Task: estimate the transition-state theory with Eckart tunneling on PBE0-D3(BJ)//ωB97X-D3(BJ) result for the gas-phase insertion pathway from SiBr4 + SiH2 to SiH2BrSiBr3 (remark: the same calculation in ωB97M-V missed its lab check on rates; overstated, as the saddle lies below the reactants; may be far slower at low pressure).
Answer: common logarithm of the high-pressure limiting rate coefficient in cm³ molecule⁻¹ s⁻¹ at 100 °C -9.5, common logarithm of the high-pressure limiting rate coefficient in cm³ molecule⁻¹ s⁻¹ at 200 °C -10.0, common logarithm of the high-pressure limiting rate coefficient in cm³ molecule⁻¹ s⁻¹ at 300 °C -10.5 and common logarithm of the high-pressure limiting rate coefficient in cm³ molecule⁻¹ s⁻¹ at 400 °C -10.9

Task: estimate the transition-state theory with Eckart tunneling on CCSD(T)//ωB97X-D3(BJ) result for the O-transfer channel of the gas-phase WOF4 + CO reaction leading to WF4 + CO2 (remark: the same calculation in ωB97M-V missed its lab check on rates; part of the path wasn't followed, so the barrier may be higher; a far lower saddle may exist; its basis overbinds saddles with such heavy atoms, so the barrier is probably too low).
Answer: common logarithm of the high-pressure limiting rate coefficient in cm³ molecule⁻¹ s⁻¹ at 100 °C -39.9, common logarithm of the high-pressure limiting rate coefficient in cm³ molecule⁻¹ s⁻¹ at 200 °C -34.4, common logarithm of the high-pressure limiting rate coefficient in cm³ molecule⁻¹ s⁻¹ at 300 °C -30.7 and common logarithm of the high-pressure limiting rate coefficient in cm³ molecule⁻¹ s⁻¹ at 400 °C -28.1

Q: What does transition-state theory with Eckart tunneling on PW6B95-D3(BJ)//ωB97X-D3(BJ) give for the gas-phase oxidative addition CuCp + Si2H6 → Cu(SiH3)2Cp (remark: the same calculation in ωB97M-V missed its lab check on rates; in ωB97M-V at 300 °C it's limited by collisions, so only an upper bound; overstated, as the saddle lies below the reactants; may be far slower at low pressure)?
A: The common logarithm of the high-pressure limiting rate coefficient in cm³ molecule⁻¹ s⁻¹ at 100 °C is -9.5, the common logarithm of the high-pressure limiting rate coefficient in cm³ molecule⁻¹ s⁻¹ at 200 °C is -9.4, the common logarithm of the high-pressure limiting rate coefficient in cm³ molecule⁻¹ s⁻¹ at 300 °C is -9.4 and the common logarithm of the high-pressure limiting rate coefficient in cm³ molecule⁻¹ s⁻¹ at 400 °C is -9.3.

Q: What does transition-state theory with Eckart tunneling on r2SCAN-D4//ωB97X-D3(BJ) give for the protolytic elimination of C2H6 from Zn(C2H5)2 + N2H4 to form Zn(NH2NH)(C2H5) in the gas phase (remark: the same calculation in ωB97M-V missed its lab check on rates)?
A: The common logarithm of the high-pressure limiting rate coefficient in cm³ molecule⁻¹ s⁻¹ at 100 °C is -24.8, the common logarithm of the high-pressure limiting rate coefficient in cm³ molecule⁻¹ s⁻¹ at 200 °C is -22.8, the common logarithm of the high-pressure limiting rate coefficient in cm³ molecule⁻¹ s⁻¹ at 300 °C is -21.3 and the common logarithm of the high-pressure limiting rate coefficient in cm³ molecule⁻¹ s⁻¹ at 400 °C is -20.3.

Task: estimate the transition-state theory with Eckart tunneling on ωB97M-V//ωB97X-D3(BJ) result for the gas-phase ligand exchange Pt(acac)2 + AlCl3 → Pt(acac)Cl + Al(acac)Cl2 (acac: acetylacetonate) (remark: not checked against measurements; the pair may be trapped as a complex).
Answer: common logarithm of the high-pressure limiting rate coefficient in cm³ molecule⁻¹ s⁻¹ at 100 °C -17.0, common logarithm of the high-pressure limiting rate coefficient in cm³ molecule⁻¹ s⁻¹ at 200 °C -16.6, common logarithm of the high-pressure limiting rate coefficient in cm³ molecule⁻¹ s⁻¹ at 300 °C -16.4 and common logarithm of the high-pressure limiting rate coefficient in cm³ molecule⁻¹ s⁻¹ at 400 °C -16.1

Task: estimate the transition-state theory with Eckart tunneling on CCSD(T)//ωB97X-D3(BJ) result for the gas-phase insertion pathway from RhCl(CO)2 + SiF2 to Rh(SiClF2)(CO)2 (remark: the same calculation in ωB97M-V missed its lab check on rates; in ωB97M-V at 300 °C it's limited by collisions, so only an upper bound; overstated, as the saddle lies below the reactants; may be far slower at low pressure; its basis overbinds saddles with such heavy atoms, so the barrier is probably too low).
Answer: common logarithm of the high-pressure limiting rate coefficient in cm³ molecule⁻¹ s⁻¹ at 100 °C -9.5, common logarithm of the high-pressure limiting rate coefficient in cm³ molecule⁻¹ s⁻¹ at 200 °C -9.5, common logarithm of the high-pressure limiting rate coefficient in cm³ molecule⁻¹ s⁻¹ at 300 °C -9.4 and common logarithm of the high-pressure limiting rate coefficient in cm³ molecule⁻¹ s⁻¹ at 400 °C -9.4

Task: estimate the transition-state theory with Eckart tunneling on PW6B95-D3(BJ)//ωB97X-D3(BJ) result for the gas-phase reaction Si(CH3)2(N(CH3)2)2 + HOSiH2OSiH2OH → Si(CH3)2(N(CH3)2)(OSiH2OSiH2OH) + HN(CH3)2 (path: proton relay through the neighboring OH; second reactant: a molecular model of a pair of neighbouring silanols; surface modeled: silica) (remark: not checked against measurements; the direct proton transfer may be lower; a far lower saddle may exist).
Answer: common logarithm of the high-pressure limiting rate coefficient in cm³ molecule⁻¹ s⁻¹ at 100 °C -29.4, common logarithm of the high-pressure limiting rate coefficient in cm³ molecule⁻¹ s⁻¹ at 200 °C -27.2, common logarithm of the high-pressure limiting rate coefficient in cm³ molecule⁻¹ s⁻¹ at 300 °C -25.8 and common logarithm of the high-pressure limiting rate coefficient in cm³ molecule⁻¹ s⁻¹ at 400 °C -24.7

Task: estimate the transition-state theory with Eckart tunneling on r2SCAN-D4//ωB97X-D3(BJ) result for the gas-phase ligand exchange Cu(iPr-amd) + BH3 → CuH + BH2N(C(CH3)(NCH(CH3)2))(CH(CH3)2) (iPr-amd: N,N'-diisopropylacetamidinate) (remark: not checked against measurements; in ωB97M-V at 300 °C it's limited by collisions, so only an upper bound; overstated, as the saddle lies below the reactants; the pair may be trapped as a complex).
Answer: common logarithm of the high-pressure limiting rate coefficient in cm³ molecule⁻¹ s⁻¹ at 100 °C -9.2, common logarithm of the high-pressure limiting rate coefficient in cm³ molecule⁻¹ s⁻¹ at 200 °C -9.2, common logarithm of the high-pressure limiting rate coefficient in cm³ molecule⁻¹ s⁻¹ at 300 °C -9.1 and common logarithm of the high-pressure limiting rate coefficient in cm³ molecule⁻¹ s⁻¹ at 400 °C -9.1

Task: estimate the transition-state theory with Eckart tunneling on PBE0-D3(BJ)//ωB97X-D3(BJ) result for the gas-phase protolysis MoOCl4 + (CH3)2NNH2 → MoO(CH3N(CH3)NH)Cl3 + HCl (remark: the same calculation in ωB97M-V missed its lab check on rates; overstated, as the saddle lies below the reactants).
Answer: common logarithm of the high-pressure limiting rate coefficient in cm³ molecule⁻¹ s⁻¹ at 100 °C -9.8, common logarithm of the high-pressure limiting rate coefficient in cm³ molecule⁻¹ s⁻¹ at 200 °C -10.8, common logarithm of the high-pressure limiting rate coefficient in cm³ molecule⁻¹ s⁻¹ at 300 °C -11.6 and common logarithm of the high-pressure limiting rate coefficient in cm³ molecule⁻¹ s⁻¹ at 400 °C -12.2

Task: estimate the transition-state theory with Eckart tunneling on r2SCAN-D4//ωB97X-D3(BJ) result for the protolytic elimination of CH4 from Ga(CH3)3 + CH3OH to form Ga(CH3O)(CH3)2 in the gas phase (remark: the same calculation in ωB97M-V missed its lab check on rates).
Answer: common logarithm of the high-pressure limiting rate coefficient in cm³ molecule⁻¹ s⁻¹ at 100 °C -16.0, common logarithm of the high-pressure limiting rate coefficient in cm³ molecule⁻¹ s⁻¹ at 200 °C -15.6, common logarithm of the high-pressure limiting rate coefficient in cm³ molecule⁻¹ s⁻¹ at 300 °C -15.3 and common logarithm of the high-pressure limiting rate coefficient in cm³ molecule⁻¹ s⁻¹ at 400 °C -15.0

Task: estimate the transition-state theory with Eckart tunneling on PBE0-D3(BJ)//ωB97X-D3(BJ) result for the gas-phase reaction Ru(C2H5)Cp(CO)2 + C6H5OH → Ru(OC6H5)(C2H5)(CO)2 + CpH (second reactant: a molecular model of a phenolic hydroxyl; surface modeled: an oxidised carbon mask, or a resist) (remark: not checked against measurements; part of the path wasn't followed, so the barrier may be higher).
Answer: common logarithm of the high-pressure limiting rate coefficient in cm³ molecule⁻¹ s⁻¹ at 100 °C -30.5, common logarithm of the high-pressure limiting rate coefficient in cm³ molecule⁻¹ s⁻¹ at 200 °C -27.4, common logarithm of the high-pressure limiting rate coefficient in cm³ molecule⁻¹ s⁻¹ at 300 °C -25.4 and common logarithm of the high-pressure limiting rate coefficient in cm³ molecule⁻¹ s⁻¹ at 400 °C -24.0

Task: estimate the transition-state theory with Eckart tunneling on r2SCAN-D4//ωB97X-D3(BJ) result for the gas-phase protolysis TiCpCl3 + CH3OH → Ti(CH3O)CpCl2 + HCl (remark: the same calculation in ωB97M-V missed its lab check on rates).
Answer: common logarithm of the high-pressure limiting rate coefficient in cm³ molecule⁻¹ s⁻¹ at 100 °C -19.0, common logarithm of the high-pressure limiting rate coefficient in cm³ molecule⁻¹ s⁻¹ at 200 °C -18.3, common logarithm of the high-pressure limiting rate coefficient in cm³ molecule⁻¹ s⁻¹ at 300 °C -17.8 and common logarithm of the high-pressure limiting rate coefficient in cm³ molecule⁻¹ s⁻¹ at 400 °C -17.4

Q: What does transition-state theory with Eckart tunneling on ωB97M-V//ωB97X-D3(BJ) give for the gas-phase silylation reaction WBr5 + Si2H6 → W(SiH3)Br4 + SiH3Br (remark: not checked against measurements; strong spin-orbit coupling is left out)?
A: The common logarithm of the high-pressure limiting rate coefficient in cm³ molecule⁻¹ s⁻¹ at 100 °C is -31.6, the common logarithm of the high-pressure limiting rate coefficient in cm³ molecule⁻¹ s⁻¹ at 200 °C is -28.2, the common logarithm of the high-pressure limiting rate coefficient in cm³ molecule⁻¹ s⁻¹ at 300 °C is -26.0 and the common logarithm of the high-pressure limiting rate coefficient in cm³ molecule⁻¹ s⁻¹ at 400 °C is -24.4.

Q: What does transition-state theory with Eckart tunneling on CCSD(T)//ωB97X-D3(BJ) give for the protolytic elimination of HCl from MoOCl4 + N2H4 to form MoO(NH2NH)Cl3 in the gas phase (remark: the same calculation in ωB97M-V missed its lab check on rates; overstated, as the saddle lies below the reactants; its basis overbinds saddles with such heavy atoms, so the barrier is probably too low)?
A: The common logarithm of the high-pressure limiting rate coefficient in cm³ molecule⁻¹ s⁻¹ at 100 °C is -9.8, the common logarithm of the high-pressure limiting rate coefficient in cm³ molecule⁻¹ s⁻¹ at 200 °C is -10.8, the common logarithm of the high-pressure limiting rate coefficient in cm³ molecule⁻¹ s⁻¹ at 300 °C is -11.4 and the common logarithm of the high-pressure limiting rate coefficient in cm³ molecule⁻¹ s⁻¹ at 400 °C is -11.8.

Q: What does transition-state theory with Eckart tunneling on PBE0-D3(BJ)//ωB97X-D3(BJ) give for the gas-phase ligand-exchange reaction MoCl4 + SiH3N(CH3)2 → Mo(N(CH3)2)Cl3 + SiH3Cl (remark: not checked against measurements; overstated, as the saddle lies below the reactants)?
A: The common logarithm of the high-pressure limiting rate coefficient in cm³ molecule⁻¹ s⁻¹ at 100 °C is -14.6, the common logarithm of the high-pressure limiting rate coefficient in cm³ molecule⁻¹ s⁻¹ at 200 °C is -14.8, the common logarithm of the high-pressure limiting rate coefficient in cm³ molecule⁻¹ s⁻¹ at 300 °C is -14.9 and the common logarithm of the high-pressure limiting rate coefficient in cm³ molecule⁻¹ s⁻¹ at 400 °C is -15.0.

Task: estimate the transition-state theory with Eckart tunneling on CCSD(T)//ωB97X-D3(BJ) result for the gas-phase formation of MoH(O)Cl3 and SiH3SiH2Cl from MoOCl4 and Si2H6 via ligand exchange (remark: not checked against measurements; part of the path wasn't followed, so the barrier may be higher; its basis overbinds saddles with such heavy atoms, so the barrier is probably too low).
Answer: common logarithm of the high-pressure limiting rate coefficient in cm³ molecule⁻¹ s⁻¹ at 100 °C -24.3, common logarithm of the high-pressure limiting rate coefficient in cm³ molecule⁻¹ s⁻¹ at 200 °C -22.2, common logarithm of the high-pressure limiting rate coefficient in cm³ molecule⁻¹ s⁻¹ at 300 °C -20.8 and common logarithm of the high-pressure limiting rate coefficient in cm³ molecule⁻¹ s⁻¹ at 400 °C -19.8